Computed values

1. *CH2CHCH → *CHCHCH + *H on NiSi2(111) (Si-terminated): harmonic transition-state theory on r2SCAN+rVV10//rev-vdW-DF2 (remark: the same calculation in rev-vdW-DF2 missed its lab check on barriers) log10 of the forward rate constant in s⁻¹ (200 °C) 1.5, log10 of the forward rate constant in s⁻¹ (300 °C) 3.5, log10 of the forward rate constant in s⁻¹ (400 °C) 4.9, log10 of the backward rate constant in s⁻¹ (300 °C, per site at unit coverages) 5.2
2. reaction of CrO2Cl2 with HCOOH to form CrO2(HCOO)Cl and HCl in the gas phase: transition-state theory with Eckart tunneling on PW6B95-D3(BJ)//ωB97X-D3(BJ) (remark: the same calculation in ωB97M-V missed its lab check on rates) log10 of the rate constant in cm³ molecule⁻¹ s⁻¹ (100 °C, high-pressure limit) -24.2, log10 of the rate constant in cm³ molecule⁻¹ s⁻¹ (200 °C, high-pressure limit) -22.2, log10 of the rate constant in cm³ molecule⁻¹ s⁻¹ (300 °C, high-pressure limit) -20.8, log10 of the rate constant in cm³ molecule⁻¹ s⁻¹ (400 °C, high-pressure limit) -19.9
3. Cu native-oxide surrogate, Cu2O(100) with 5.6 bridging OH per square nanometer, reaction Ru(tmm)(CO)3 → Ru(tmm)(CO)2* + CO (Ru(tmm)(CO)3 = tricarbonyl(trimethylenemethane)ruthenium) at a full inhibitor layer of bis(dimethylamino)dimethylsilane (bound by SiMe2(NMe2)2 + H* → SiC4H12N* + C2H7N; 1.4 per nm²), A = 1.43 nm², P = 10 Pa: transition-state theory on r2SCAN+rVV10 (remark: not checked against measurements; with estimated vibrations) Arrhenius activation energy of the reaction from the adsorbed state (250 °C) 1.61 eV, log10 of the prefactor of the reaction from the adsorbed state in s⁻¹ (250 °C) 12.3, log10 of the rate constant of the reaction from the adsorbed state in s⁻¹ (250 °C) -3.1, log10 of the reverse rate constant in s⁻¹ (250 °C) 9.8, Arrhenius activation energy of desorption of the gaseous product (250 °C) 0.29 eV, log10 of the prefactor of desorption of the gaseous product in s⁻¹ (250 °C) 15.8
4. Se substituting for Cu at the Σ5 (310)[001] symmetric tilt grain boundary in fcc Cu, one Se atom per 0.20 nm² of boundary, pulled along its normal at 0 K with the lateral lattice held, 40-site bicrystal 3.6 Å across at its narrowest with boundaries 12 Å apart: RPBE (remark: not checked against measurements) change in the ideal tensile strength from the clean boundary's -35.5 %
5. HBr/Si(100)-p(2×2), clean surface with buckled dimers, coverage 0.85 per nm², reacted: split into Br (on Si) and H (on Si), 1 Br-H bond opened: r2SCAN+rVV10 (remark: this method missed its lab check) reactive adsorption energy from the gas (negative if exothermic) -3.00 eV
6. the gas-phase dissociation AlMe2(Me-amd) → AlMe2 + Me-amd, Me-amd: N,N'-dimethylacetamidinato: ωB97M-V//ωB97X-D3(BJ) (remark: not checked against measurements) bond dissociation energy at 0 K 5.21 eV
7. P63mc phase of ZnO incorporating 2.6×10²¹ Nb atoms per cm³ in place of 6.25% of its Zn atoms, periodic dopants in charge state q = 0, undoped lattice parameters from r2SCAN, w/o SOC: HSE06 on r2SCAN geometries (remark: not checked against measurements) magnetic moment per dopant 2.3 μB, magnetic moment on Nb 1.52 μB, magnetic moment on Nb's neighbors 0.10 μB
8. Pt (Fm-3m), In on Pt's site at the coherent twin boundary on (111): r2SCAN Bader charge of In (on the site nearest the fault plane) 1.16 e, distance from In to its nearest atom (on the site nearest the fault plane) 2.801 Å, Bader charge of In (far from the fault) 1.17 e, distance from In to its nearest atom (far from the fault) 2.795 Å, relaxation volume (far from the fault) 3.4 Å³
9. amorphous Ga-Zn-O with Ga:Zn = 5:1, O atom (bonded to 3 Ga; 3.03 Å from the defect) at an O vacancy (charge +2; the missing O was bonded to 4 Ga; nearest metals Ga at 1.9 Å, Ga at 2.1 Å, Ga at 2.2 Å, Ga at 2.4 Å and Ga at 3.6 Å): r2SCAN (remark: such values missed their lab check; a learned potential made the glass) quadrupole coupling C_Q of ¹⁷O 5.56 MHz, field-gradient asymmetry η 0.17
10. gas-phase DI process e⁻ + B(SH)3 → 2e⁻ + B(SH)2⁺ + SH: PBE0-D3(BJ)//ωB97X-D3(BJ) (remark: not checked against measurements) thermochemical threshold energy at 0 K 11.28 eV
11. gas-phase reaction Ti(nBu)(NMe2)3 → Ti(NMe2)3 + nBu: ωB97M(2)//PBE0-D3(BJ) bond dissociation enthalpy at 298 K 267.0 kJ/mol
12. clean TiN(100) surface, surface Ti atom (bonded to H and 5 N; 0.1 Å below the adsorbate-free surface's top heavy atom; one of 2 alike) beside intact adsorbed Si2H6, coverage = 0.86/nm2: RPBE ΔSCF on r2SCAN+rVV10 geometries (remark: its lab check passed, but had no case like this; its calibration, in a metal, may not carry over) core-level Ti 2p3/2 binding energy (from the Fermi level, calibrated to one measured line) 454.80 eV
13. β-carborundum, Cl-on-C substitution, in the q = +1 charge state: r2SCAN + T-matrix (remark: not checked against measurements; the defect's scattering is probably a little low; a weak resonance can come from the cell's size) resonant phonon-scattering frequency 5.5 THz
14. reaction 2 TaBr5(g) + 13/2 [AlH(CH3)2]2(g) → Ta2Al(s) + 5 Al(CH3)3(g) + 4 Al(CH3)2Br(g) + 3 Al(CH3)Br2(g) + 13/2 H2(g): ωB97M(2) with measured sublimation enthalpies and rev-vdW-DF2's formation energy of the solid (remark: the same calculation in ωB97M-V missed its lab check) reaction enthalpy at 298 K -0.78 eV
15. amorphous InGaZnO4 of low density (5.53 g/cm³), O atom (bonded to 2 In and 1 Ga; 3.48 Å from the defect) at interstitial H (charge -1; as a hydroxyl; nearest metals Zn at 2.3 Å, Zn at 2.4 Å, Ga at 3.0 Å, In at 3.0 Å and Zn at 3.0 Å): LAK on r2SCAN geometries (remark: such values missed their lab check; a learned potential made the glass; metals trap two of the electrons, and in HSE06 such forms are almost never as stable as charge +1; includes a lasting rearrangement of the glass) quadrupole coupling C_Q of ¹⁷O 4.90 MHz
16. beta-gallium sesquioxide, Li-on-Ga substitution adjacent to the O vacancy, most stable geometry for each charge state: DD-r2SCAN (remark: not checked against measurements) relaxation volume (charge +2, Fermi level at the valence band top) 4.7 Å³, relaxation volume (charge +2, Fermi level at the conduction band bottom) 19.1 Å³
17. F_O in an amorphous-SiO2 stack between Ru(0001) electrodes carrying 1.1×10¹⁴ additional O per cm², in amorphous SiO2, 7.2 Å from the outermost electrode layer at interface 1, site with 2 Si nearest neighbours, areal density 10.5×10¹³ cm⁻²: HSE06 (remark: one site in one model; another charge is nearly as low; includes a false magnetism of the electrode) charge state at the electrode's Fermi level 0.00 e, number of Bader electrons that the electrode gains from the defect 0.02, length of the F atom's shortest bond, to Si 1.57 Å, Bader charge of the F atom -0.87 e
18. pre-reactive complex for MoO2Br2 + cyclo-(OSiH2OSiH2) → MoO2(OSiH2OSiH2Br)Br (gas phase), singlet; second reactant: a molecular model of a siloxane ring of two Si; surface modeled: silica: ωB97X-D3(BJ) Si-Br distance (bond that the reaction forms) 3.04 Å, Si-Br Mayer bond order (bond that the reaction forms) 0.15
19. vacancy-compensated Mg-doped Pca2₁ Hf0.5Zr0.5O2, Mg on 3.12% of cation sites and vacancies on 1.56% of O sites, single-domain (111) epitaxial film at -1% in-plane biaxial strain, single Zr16Hf15MgO63 SQS, 1 ∥ long axis, 3 ∥ polarization defined relative to the fluorite phase: r2SCAN (remark: not checked against measurements) piezoelectric constant d33,f of a clamped film (along its normal) -2.79 pm/V
20. gas-phase dissociation SiH3(tBu)⁺ → SiH2(tBu) + H⁺: ωB97M-V//ωB97X-D3(BJ) (remark: not checked against measurements) dissociation energy at 0 K 8.46 eV
21. hydrogen adatom on boron-precovered rhodium (111) (23.5 × 10¹⁴ B atoms/cm²), lateral cell area: 1.57 nm²: optB88-vdW//rev-vdW-DF2 (remark: the same calculation in rev-vdW-DF2 missed its lab check on clean surfaces; the layer has a lower arrangement that the search missed; the search may have missed a lower arrangement of the layer; the clean surface's cell may differ in width) change in adsorption energy from the clean surface (positive if weaker) -0.18 eV
22. polar orthorhombic (Pca21) HfO2 with Ti on 12.5% of the cation sites, single-domain (001) epitaxial film at 0% in-plane biaxial strain, single Hf28Ti4O64 SQS, 1 ∥ long axis, 3 ∥ polarization defined relative to the fluorite phase: LDA (remark: not checked against measurements) piezoelectric constant d33,f of a clamped film (along its normal) -4.07 pm/V
23. molybdenum adatom on free-standing monolayer hexagonal BN: r2SCAN+rVV10 (remark: such values missed their lab check) transition level above valence band (+1/0) 0.98 eV, transition level relative to the vacuum level (+1/0) -5.06 eV
24. the gas-phase addition MoO2F2 + HCHO → Mo(HCOO)(OH)F2: transition-state theory with Eckart tunneling on ωB97M-V//ωB97X-D3(BJ) (remark: not checked against measurements; needs a change of spin, so may be far slower; may be far slower at low pressure) log10 of the reaction probability per collision (100 °C, singlet path, high-pressure limit) -31.4, log10 of the reaction probability per collision (200 °C, singlet path, high-pressure limit) -26.5, log10 of the reaction probability per collision (300 °C, singlet path, high-pressure limit) -23.1, log10 of the reaction probability per collision (400 °C, singlet path, high-pressure limit) -20.6
25. amorphous Si2N2O, reaction Si-O + H2 → Si-H + H-O of one molecule with one Si-O bond, at one 1.68 Å bond picked for a low product, with the attacked Si bonded to 3 O and 1 N, and the leaving O to 2 Si at an angle of 89° to the bond, at the transition state: r2SCAN+rVV10 (remark: a learned potential made the glass) Bader charge of the attacked Si 3.15 e, Bader charge of the leaving O -1.55 e, Bader charge of the molecule's attacking H -0.59 e, Bader charge of the transferred H 0.52 e
26. wurtzite GaN with Mg on 16.7% of the cation sites and Nb on 8.33% of the cation sites, stress-free, one quasi-random Ga36Mg8Nb4N48 cell: r2SCAN (remark: the same calculation in r2SCAN+rVV10 missed its lab check) optical permittivity perpendicular to c 5.61, optical permittivity along c 5.77
27. AlN(0001) with 0.75 ML NH2 + 0.25 ML NH3 on the surface Al atoms, reaction Mo(C6H6)2 → Mo(C6H6)* + C6H6, A = 1.00 nm², P = 10 Pa: transition-state theory on r2SCAN+rVV10 (remark: this method missed its lab check on sticking probabilities; a lower path may exist; a structure isn't fully relaxed; an upper limit; from a constrained structure, not a true saddle; the polar slab has an unscreened field; with estimated vibrations) log10 of the reaction probability per collision (250 °C) -21.1
28. crystalline InGaZnO4 (R3m) at a substitutional Ge doping level of 1.4×10²¹/cm³ (Zn-site fraction 11.1%), non-SOC calculation, crystal with distinct Ga and Zn layers, ordered array of charge-neutral dopants, undoped lattice constants from r2SCAN: r2SCAN (remark: not checked against measurements) dopant scattering potential for electrons (rms matrix element times cell volume, between states 0.73 Å⁻¹ apart and 1.51 eV from the band edge) 62 eV Å³
29. theta-aluminum(III) oxide (C2/m), F-on-O substitution, charge 0, spin 1/2, on the O site with 3 Al at a mean 1.79 Å, about Cs symmetry, nucleus: Al with 3 O at 1.75 to 1.81 Å and 1 F at 1.97 Å, with the most spin, mean of 2 alike: PBEsol on HSE06 geometries (remark: this charge is never the stable one) quadrupole coupling eQVzz/h of ²⁷Al 15.9 MHz, net spin on the atom (in its Voronoi cell) 0.261 electrons
30. [Sc(C2O4)(H2O)5]⁺(aq), capped trigonal prismatic, singlet, ligand bound by 2 carboxyl O; ligand, in any protonation state: oxalate: B3LYP-D4/C-PCM with no outer waters O-H bond length of the most positive H 0.971 Å, zero-point energy 390.6 kJ/mol, coordination number of Sc 7
31. the transition state for diffusion of C into the Si-terminated CoSi2(111) surface, 2.0 C atoms/nm², between its most stable site on the surface and that up to 2.58 Å deep: rev-vdW-DF2 largest displacement of a host atom 0.49 Å, strain energy of the host lattice 0.99 eV
32. α-quartz SiO2(0001) surface at a geminal hydroxyl coverage of 9.7 nm⁻², surface O atom (bonded to H, and to F of the adsorbate; donating an H bond to O; 1.6 Å above the adsorbate-free surface's top heavy atom) beside reacted F2 (split into FHO (with OH from the slab, with no bond to the surface) and F (on Si)), coverage = 0.70/nm2: HSE06 ΔSCF on r2SCAN+rVV10 geometries (remark: its lab check passed, but had no case like this; other products may be lower; less sure, as electrons probably drifted into a level that the hole pulls down) core-level O 1s binding energy (from the vacuum level of the adsorbate-free surface, calibrated to one measured line) 540.82 eV, core-level O 1s binding-energy shift (relative to the substrate's own line) 2.84 eV